Simulation summary

* BaMg2N2, (110) film, about 11 Å thick (on the ordered crystal's own axes): PBE+D3(BJ) (remark: doubtful) E_vac − EF 2.4 eV
* SnSi2(110) slab (I4/mmm, No. 139), 4.7 Å thin film: vdW-DF-cx E_vac − EF 4.2 eV
* AgAl(11-20) slab (P-6m2, No. 187), 8.9 Å thin film: LDA E_vac − EF 4.3 eV
* Zr2NbN3(10-10) slab (P-3m1, No. 164), 11.0 Å thin film: PBEsol E_vac − EF 3.8 eV
* TiNbAlC(11-20) slab (P-6m2, No. 187), 6.1 Å thin film: PBEsol E_vac − EF 3.5 eV
* Zr5C2N3(100) slab (C2/m, No. 12), 14.6 Å thin film: PBE E_vac − EF 2.6 eV
* AuAg3, slab model of the (111) surface, ~10 Å thick, outermost Ag replaced by Zn: PBE E_vac − EF 4.6 eV
* Au3In (Pmmn), (100) surface, 9.4 Å film: r2SCAN E_vac − EF 4.9 eV